We ran r2SCAN+D4 on Cd(OH)F·H2O in Cm and found that its E_f is -1.4 eV atom⁻¹. We ran r2SCAN meta-GGA on Ca2Lu2O5 in Cmcm, orthorhombic and found that its E_f is -3.5 eV atom⁻¹. When M-type HoO4Ta is calculated with HSE06 hybrid DFT, the E_f is -3.4 eV atom⁻¹. We ran r2SCAN+rVV10 on BaFeGaSe4 in P1, triclinic and found that its E_f is -1.1 eV atom⁻¹. When Mg3S2Te in P4_2/mnm, tetragonal is calculated with r2SCAN meta-GGA, the E_f is -1.4 eV atom⁻¹. When HfLu4Tl3 in I4/mcm, tetragonal is calculated with r2SCAN meta-GGA, the E_f is -0.3 eV atom⁻¹. We ran r2SCAN meta-GGA on AsRuV in P4/nmm, tetragonal and found that its E_f is -0.4 eV atom⁻¹. When CoCrF6Na in R3, rhombohedral is calculated with r2SCAN+U, the E_f is -2.8 eV atom⁻¹. We ran r2SCAN meta-GGA on Ag2GaMnTe4 in Pmn2_1, orthorhombic and found that its E_f is -0.3 eV atom⁻¹. When ArF6Tl2 in Fm-3m, cubic is calculated with r2SCAN meta-GGA, the E_f is -1.7 eV atom⁻¹. When Bi8Ni5Th6 in I-4, tetragonal is calculated with r2SCAN meta-GGA, the E_f is -0.7 eV atom⁻¹. When PbFCl-type BaClF is calculated with DFT (PBE), the E_f is -3.3 eV atom⁻¹. We ran DFT (PBE) on LaPdP in P63/mmc and found that its E_f is -1.3 eV atom⁻¹. When Br6Na2Sn in P-31m, trigonal is calculated with vdW-DF3-opt2, the E_f is -1.1 eV atom⁻¹. When Li3ScBi2 in Ibam is calculated with r2SCAN+rVV10, the E_f is -0.6 eV atom⁻¹. When Co2TeO6 in P21212 is calculated with r2SCAN meta-GGA, the E_f is -1.1 eV atom⁻¹.